Simulation summary

amorphous In-Ga-Zn-O (In:Ga:Zn = 1:4:1), Ga atom (bonded to 4 O at 1.82 to 1.93 Å), melt-quench model no. 6, without defects
functional: HSE06 on r²SCAN geometries
remark: such values missed their lab check; a learned potential made the glass; the sign means little, as η is near 1
C_Q(⁷¹Ga): -20.3 MHz